First-principles data

compound	symmetry	functional	result
vanadium selenide (V3Se4)	C2/m, monoclinic	r2SCAN meta-GGA	nearest neighbours (V–Se) 2.51 Å
defect chalcopyrite HgGa2Te4	I-4	r²SCAN+rVV10	nearest neighbours (Ga–Te) 2.63 Å; nearest neighbours (Hg–Te) 2.83 Å